Computed values

1. SiBr4 adsorbed on clean Si(100)-(2×2), primitive cell, buckled dimers, coverage 0.85 per nm², reacted: split into SiBr3 (on Si) and Br (on Si), 1 Br-Si bond opened: RPBE-D3//r2SCAN+rVV10 (remark: the same calculation in r2SCAN+rVV10 missed its lab check; other products may be lower) reaction energy for chemisorption from the gas, with reaction at the surface (negative = exothermic) -2.66 eV